| Formula | Symmetry | Theory | Result |
|---|---|---|---|
| CsYS2 | R-3m | r2SCAN+rVV10 | computed band gap 2.5 eV |
| Li5Ca2Zr3N7 | R3m | DFT-PBEsol | ρ_calc 4.35 g cm⁻³ |